C15 NbCo$_{2}$, -2.4% uniaxial strain parallel to [111] | DFT (r2SCAN) | density of states N(E) averaged over approximately E$_{F}$ ± 0.2 eV: 1.450 states/eV per atom | E$_{strain}$: 8.711 meV atom⁻¹ | longitudinal stress in uniaxial tension (+) or compression (−): -9.391 GPa
Co$_{2}$NiAl in P4/mmm | hybrid DFT (HSE06) (remark: doubtful: it relaxed to a cell whose proportions differ from the given one's by over 8%) | density of states N(E) averaged over approximately E$_{F}$ ± 0.2 eV: 0.266 states/eV per atom | spin polarisation of the electronic states near the Fermi level: 9.64 % | maximum local spin moment: 1.974 μ_B
Li8Ge in I4/mmm | OFR2 | density of states N(E) averaged over approximately E$_{F}$ ± 0.2 eV: 0.315 states/eV per atom
A15 V$_{3}$Au, ε = +2% along [110], all other strain components zero | DFT (r2SCAN) | density of states N(E) averaged over approximately E$_{F}$ ± 0.2 eV: 1.605 states/eV per atom | longitudinal stress in uniaxial tension (+) or compression (−): 5.842 GPa
Co$_{2}$WGe$_{2}$ in I4/mmm | DFT (PBEsol) | density of states N(E) averaged over approximately E$_{F}$ ± 0.2 eV: 0.875 states/eV per atom | Hill shear modulus: 42.16 GPa | Hill-averaged Young's modulus: 118.7 GPa | C$_{11}$: 244.5 GPa | C$_{12}$: 219.8 GPa | C$_{13}$: 172.3 GPa
SrAg$_{4}$ in I4/mmm, +0.8% (100) biaxial strain | AM05 | density of states N(E) averaged over approximately E$_{F}$ ± 0.2 eV: 0.358 states/eV per atom | E$_{strain}$: 0.328 meV atom⁻¹ | mean in-plane stress (negative in compression): 0.194 GPa
Sn$_{2}$S$_{3}$Se in Fmm2, pressurized to 12 GPa | HSEsol | density of states N(E) averaged over approximately E$_{F}$ ± 0.2 eV: 0.328 states/eV per atom
titanium monosulphide in P-6m2, pressurized to 4 GPa | DFT (LDA) | density of states N(E) averaged over approximately E$_{F}$ ± 0.2 eV: 0.181 states/eV per atom | mean carrier speed at the Fermi energy: 2.271 10⁵ m/s
PtPd$_{2}$Au in P4/mmm, +3% (001) biaxial strain | WC | density of states N(E) averaged over approximately E$_{F}$ ± 0.2 eV: 1.470 states/eV per atom | mean carrier speed at the Fermi energy: 2.691 10⁵ m/s
ZnSiSe in P3m1 | hybrid DFT (HSE06) | density of states N(E) averaged over approximately E$_{F}$ ± 0.2 eV: 0.274 states/eV per atom | mean carrier speed at the Fermi energy: 9.417 10⁵ m/s
NbAu$_{2}$ in P6/mmm | WC | density of states N(E) averaged over approximately E$_{F}$ ± 0.2 eV: 0.326 states/eV per atom | mean carrier speed at the Fermi energy: 5.888 10⁵ m/s
HfZrNb$_{2}$N$_{4}$ in P3m1, in the HfZrRu$_{2}$N$_{4}$ lattice | r²SCAN+D3(BJ) | density of states N(E) averaged over approximately E$_{F}$ ± 0.2 eV: 0.361 states/eV per atom
BaSr$_{2}$Hg$_{4}$ in Immm, -1.5% (001) biaxial strain | hybrid DFT (HSE06) | density of states N(E) averaged over approximately E$_{F}$ ± 0.2 eV: 0.681 states/eV per atom | E$_{strain}$: 1.658 meV atom⁻¹ | mean in-plane stress (negative in compression): -0.498 GPa
YPdHg in P-62m | DFT (r2SCAN) | density of states N(E) averaged over approximately E$_{F}$ ± 0.2 eV: 0.650 states/eV per atom
WHfTe4 in Cm | r²SCAN+rVV10 | density of states N(E) averaged over approximately E$_{F}$ ± 0.2 eV: 0.615 states/eV per atom
TaNbInC in P-3m1 | OFR2 | density of states N(E) averaged over approximately E$_{F}$ ± 0.2 eV: 0.428 states/eV per atom
Bi$_{2}$AsTe in R-3m | DFT (PBEsol) (remark: doubtful) | density of states N(E) averaged over approximately E$_{F}$ ± 0.2 eV: 0.581 states/eV per atom | mean carrier speed at the Fermi energy: 9.396 10⁵ m/s
Pd$_{4}$NiCoSn$_{2}$ in Pmmm | DFT (r2SCAN) | density of states N(E) averaged over approximately E$_{F}$ ± 0.2 eV: 0.317 states/eV per atom | spin polarisation of the electronic states near the Fermi level: -21.71 % | maximum local spin moment: 1.727 μ_B
Ti7Te in Fm-3m, on the lattice of Zr7Te | DFT (LDA) | density of states N(E) averaged over approximately E$_{F}$ ± 0.2 eV: 2.002 states/eV per atom | maximum local spin moment: 0.000 μ_B
AlNb$_{2}$Mo in Immm | rSCAN | density of states N(E) averaged over approximately E$_{F}$ ± 0.2 eV: 0.765 states/eV per atom | mean carrier speed at the Fermi energy: 3.212 10⁵ m/s
L12 Fe$_{3}$Ga in Pm-3m | hybrid DFT (HSE06) | density of states N(E) averaged over approximately E$_{F}$ ± 0.2 eV: 0.353 states/eV per atom | spin polarisation of the electronic states near the Fermi level: -34.16 % | maximum local spin moment: 2.799 μ_B; vs experiment: Fe3Ga (Fm-3m): ordered moment 2.18 μB (for Fe, 298 K, site D)
Ti$_{2}$V$_{2}$Si$_{2}$C in Cm, pressurized to 6 GPa | MS1 | density of states N(E) averaged over approximately E$_{F}$ ± 0.2 eV: 0.589 states/eV per atom
Ga$_{3}$AlNSb$_{3}$ in R3m | vdW-DF-cx | density of states N(E) averaged over approximately E$_{F}$ ± 0.2 eV: 0.157 states/eV per atom
Cs$_{2}$Cd$_{2}$SbBi in P4mm | hybrid DFT (HSE06) | density of states N(E) averaged over approximately E$_{F}$ ± 0.2 eV: 0.053 states/eV per atom